formula; symmetry; system; functional; remark; result
strontium tin oxide Sr3Sn2O7; Cmcm; Au_Sn, sublattice concentration 1/4; DFT-LDA; doubtful; "net spin magnetic moment per cell 0.249 μ_B; maximum site-projected spin moment 0.100 μ_B"
Au-Ag compound AuAg5; P4/mmm; (110) slab, thickness t = 4.1 Å; AM05; -; calculated energy band gap 0.0 eV
BaTiP2S8; P-3; neutral P vacancy, 36-atom cell; HSE06 hybrid DFT; -; "calculated largest eigenvalue gap in the neighborhood of the Fermi level 1.044 eV; calculated gap between the highest occupied and lowest unoccupied levels 0.147 eV; net spin magnetic moment per cell 1 μ_B; maximum site-projected spin moment 0.242 μ_B"
Ga7InP7As; Cm; -; HSE03; -; "calculated largest eigenvalue gap in the neighborhood of the Fermi level 1.995 eV; calculated gap between the highest occupied and lowest unoccupied levels 1.995 eV"
MoP2; Cmc21; -; OFR2; -; DOS within ~0.4 eV of EF 0.179 states/eV per atom
manganese platinum silicide MnPt7Si2; I4/mmm; -; DFT (PBEsol); not the ground state; incompressibility 234 GPa
L12 MnPt3; Pm-3m; Al substituting for Mn, 1 in 8; HSE06 hybrid DFT; doubtful: it includes the strain energy of another functional's geometry; substitution energy E_sub -0.8 eV
cadmium zinc telluride CdZnTe2; P-4m2; O_i^0, vs. pure elements, 32 atoms/cell; MACE-MPA-0 (machine-learned potential); -; energy of formation -0.4 eV